First-principles data

Q: What does Boltzmann equation in r2SCAN+U give for Mg3NiO4 in I4/mmm (temperature: 300, grain: 20)?
A: The mean phonon Γ/ω at 300 K (r2SCAN+U BTE) is 0.87 % and the relative contribution of phonon coherences to the lattice thermal conductivity at 300 K (BTE, r2SCAN+U) is 1.55 %.

Task: estimate the Boltzmann equation in r2SCAN+U result for monoclinic CoO5RuSr in P21/c (temperature: 300).
Answer: mean phonon Γ/ω at 300 K (r2SCAN+U BTE) 1.71 % and relative contribution of phonon coherences to the lattice thermal conductivity at 300 K (BTE, r2SCAN+U) 8.02 %

Q: What does Boltzmann equation in r2SCAN+U give for LaMoO3 in Pnma (temperature: 300)?
A: The mean phonon Γ/ω at 300 K (r2SCAN+U BTE) is 2.19 % and the relative contribution of phonon coherences to the lattice thermal conductivity at 300 K (BTE, r2SCAN+U) is 7.11 %.

Task: estimate the Boltzmann equation in r2SCAN+U result for cubic Fe2GeO4 in Fd-3m (temperature: 300, grain: 50).
Answer: mean phonon Γ/ω at 300 K (r2SCAN+U BTE) 1.66 % and relative contribution of phonon coherences to the lattice thermal conductivity at 300 K (BTE, r2SCAN+U) 4.21 %